{"compound": "a single Mo adatom on Cu(111) with Ti in a quarter of its top layer", "method": "r2SCAN+rVV10", "remark": "not checked against measurements; the added element's arrangement is assumed", "barrier for exchange with a surface atom [eV]": 0.672}
{"compound": "lone Mo adatom on the Bi-alloyed Ru(0001) surface, with Bi in 25% of top-layer sites", "method": "RPBE", "remark": "not checked against measurements; the adatom is metastable, as it's lower once it enters or rearranges the surface; the clean slab's structure differs between functionals; the added element's arrangement is assumed", "barrier for exchange with a surface atom [eV]": 0.894}